Calculated properties

zinc-blende GaAs (space group F-43m), Cu on Ga's site next to Si on Ga's site, charge -1, Cs symmetry
functional: PBEsol at r2SCAN's lattice
mean distance from Si to 4 As neighbours (for the defect's Si, 64-site cell, one k-point): 2.406 Å